Simulation summary

AlInTe3 (space group No. 160) / r2SCAN+rVV10 / lattice constant a: 4.129 Å / lattice constant c: 29.53 Å